{"compound": "organosilicate glass (SiCOH) with CH2 as a quarter of its bridges (modelled as Si32C16O48H32)", "system": "one Ar atom, at one cell's bottleneck, in a ring of 10 Si, 3 C and 7 O atoms, centred 1.68 Å from the nearest atom of the undisturbed glass, closest contact Ar to H 2.31 Å", "method": "transition-state theory on r²SCAN+rVV10", "remark": "not checked against measurements; the glass is a bond-switching model; may hold only below about 10^5 Pa; uncertain by an order of magnitude or more; a real film may be far more permeable", "decadic logarithm of the gas permeability coefficient in mol·m⁻¹·s⁻¹·Pa⁻¹ for that cell at infinite dilution and 25 °C": -32.8}
{"compound": "bare Mo(110) versus amorphous Si3N4 with 4.3 NH2 and 4.3 NH per nm²", "system": "initial uptake of MoCl5 after the inhibitor butanal (100 Pa; a full layer wherever it stays), precursor at 10 Pa", "method": "transition-state theory on optB88-vdW//r²SCAN+rVV10 (no better than guessing on published processes)", "remark": "r2SCAN+rVV10 missed its lab check on sticking probabilities; first steps on ideal surfaces, not a film's selectivity; one patch of a glass that a learned potential made; the limits are for a further step that takes 1 s or no time; the slab has a lower form; this approach missed its lab check on selectivity; uptake on Mo(110) is rough; uptake on Si3N4 may be too high", "lower bound on the orders of magnitude by which uptake is faster on Mo(110) than on Si₃N₄ at 250 °C": -3.0, "lower bound on the orders of magnitude by which uptake is faster on Mo(110) than on Si₃N₄ at 400 °C": -6.4, "lower bound on the orders of magnitude by which uptake is faster on Mo(110) than on Si₃N₄ at 550 °C": -8.1, "maximum log10 ratio of uptake rates, Mo(110) over Si₃N₄, at 250 °C (upper bound)": 0.0, "maximum log10 ratio of uptake rates, Mo(110) over Si₃N₄, at 400 °C (upper bound)": -1.9, "maximum log10 ratio of uptake rates, Mo(110) over Si₃N₄, at 550 °C (upper bound)": -2.0}
{"compound": "amorphous SiO₂ with 4.1 OH groups per square nanometer", "system": "reaction O-H* + SiMe3(NHSiMe3) → O-SiMe3* + SiMe3(NH2) (first ligand exchange), 1.45 nm² supercell", "method": "ωB97M-V//r²SCAN+rVV10", "remark": "not checked against measurements; one patch of a glass that a learned potential made", "reactant adsorption energy (negative if bound) [eV]": -1.08, "net reaction energy including product desorption, from separated reactants to separated products [eV]": -0.81, "E(separated products, best site found) − E(separated reactants) [eV]": -0.87, "E(adsorbed products) − E(separated reactants), before desorption [eV]": -1.53, "desorption energy of the gaseous product [eV]": 0.72}
{"compound": "surface reaction cyclo[C(C(CH₃)₂)CHCHC(CH₃)CHCH](a) → cyclo[C(C(CH₂)(CH₃))CHCHC(CH₃)CHCH](a) + H(a) on the Ru(0001) facet", "method": "harmonic transition-state theory on rev-vdW-DF2", "remark": "this method missed its lab check on barriers", "log₁₀ of the forward rate constant k_f (s⁻¹) at 200 °C": 7.5, "log₁₀ of the forward rate constant k_f (s⁻¹) at 300 °C": 8.5, "log₁₀ of the forward rate constant k_f (s⁻¹) at 400 °C": 9.2, "log10 of the site-normalized backward rate constant in s⁻¹ at unit coverages, 300 °C": 3.2}